Calculated properties

With r²SCAN, we obtain for an In vacancy plus 3 extra H atoms near the interface between (001)-oriented bixbyite In2O3 and an amorphous Al2O3 overlayer (located in bixbyite-type In2O3 at a distance of 3.7 Å from interface 1) (remark: one site in one model; shallow levels aren't counted) a thermodynamically stable charge state for all Fermi levels in the gap of bixbyite In2O3 of 0.00 e.